* clean Mo(110), reaction Ta(NMe2)5 → Ta(NMe2)4* + NMe2* (dissociative adsorption), periodic surface cell, 1.12 nm²: rev-vdW-DF2//r²SCAN+rVV10 (remark: not checked against measurements) reaction energy with the separated reactants as the zero of energy, to the product -2.68 eV, reaction energy ΔE, separated reactants → product, at the most favorable site found -3.80 eV
* TiN (100), bare, reaction IiPr → C9H15N2* + H* (by C-H scission, with the H going to the surface's N; IiPr = 1,3-diisopropylimidazol-2-ylidene), simulation cell cross-section 1.16 nm²: rev-vdW-DF2//r²SCAN+rVV10 (remark: not checked against measurements) energy change of reaction from isolated reactants to adsorbed products -0.64 eV